Calculated properties

Within transition-state theory on HSE06-D3(BJ)//r²SCAN+rVV10, the reaction O-H* + Ru(acac)3 → O-Ru(acac)2* + Hacac (Ru(acac)3 = tris(acetylacetonato)ruthenium) at a full inhibitor layer of acetic acid (bound by AcOH + OH* → C2H3O2* + H2O; 3.4 per nm²) on a-SiO2 slab with 4.1 surface OH per nm² (1.45 nm² cell, gas at 10 Pa) (remark: not checked against measurements; an unconfirmed saddle; one patch of a glass that a learned potential made; the slab has a lower form; with estimated vibrations) is found to have a log10(k_rev/s⁻¹) at 250 °C of 7.6 and a decadic logarithm of the reaction probability per incident molecule at 250 °C of -22.7.

Within DFT-r2SCAN, an O vacancy with added Cl near the interface of amorphous HfO2 on amorphous In2O3 (6.5 Å into the amorphous In2O3 from interface 1) (remark: one site in one model; a lower structure may be missing; not checked against measurements) is found to have a reaction energy for defect passivation using Cl2 molecules as source or sink of atoms, Fermi level at the middle of the amorphous In2O3 band gap (exothermic negative) of -1.69 eV and a reaction energy for passivating the defect with HCl and liberating 1/2 H2, Fermi level at the middle of the amorphous In2O3 band gap (exothermic negative) of -0.72 eV.

the gas-phase protolysis Rh(cod)Cp + HCl → Rh(cod)Cl + CpH (cod: 1,5-cyclooctadiene) was studied in ωB97X-D3(BJ), where its interatomic distance R(Rh-Cl) of the newly created bond in the first product equals 2.27 Å, its Mayer bond order between the newly bonded Rh and Cl atoms in the first product equals 0.83, its Hirshfeld atomic charge of rhodium in product 1 equals 0.36 e, its d(H–C) of the new bond in the second product equals 1.11 Å and its second-product Mayer bond order for the newly created H–C bond equals 0.92.

Within RPBE//rev-vdW-DF2, the reaction RuCp2* + H* → Ru(Cp)* + CpH* on Al-terminated RuAl(100) (remark: the path may rise further; only an estimate, as no saddle converged) is found to have a transition-state energy relative to the separately adsorbed reactants of 2.20 eV.